Calculated properties

[r²SCAN-D4//ωB97X-D3(BJ)] the gas-phase dissociative electron attachment e⁻ + In(MeCp)Me2 → InMe2⁻ + MeCp (remark: not checked against measurements): thermochemical threshold at 0 K = 1.16 eV
[PBEsol ΔSCF on r²SCAN+rVV10 geometries] hydroxylated α-Al2O3(0001), with 15.3 bridging OH per nm², Cl atom (bonded to Al; accepting 2 H bonds from O) of intact adsorbed AlCl, coverage 0.73 per nm² (remark: its lab check passed, but had no case like this; partly dissociated, with a bond stretched by over 18%): BE(Cl 2p3/2) relative to E_vac of the surface prior to adsorption (single-line experimental calibration) = 201.69 eV
[r²SCAN] InGaZnO4 [P2/m], Al on Ga's site next to Si on Ga's site, Ga and Zn ordered in rows, charge +1, C1 but nearly Cs symmetry, atom: the defect's Si, with 4 O as neighbours: highest single-atom vibrational wavenumber with all other atoms frozen = 661 cm⁻¹, middle principal Einstein frequency of the atom with the rest of the lattice held fixed = 636 cm⁻¹, single-atom vibrational frequency in the softest direction with all other atoms frozen = 546 cm⁻¹
[ωB97M-V/SMD//B3LYP-D4] first intermediate in the aqueous cleavage of the Si-O bond of Si(OH)2F-OSiH3 (a cluster model of SiO2) by acid hydrolysis with H3O⁺, 3 further explicit waters, etchant at 1 mol/L, associative path; at this point: adduct: bond order (Wiberg) of the Si–O linkage to the departing fragment = 0.69, net atomic charge of the silicon centre from intrinsic atomic orbitals = 1.94 e, q_IAO(leaving O) = -1.02 e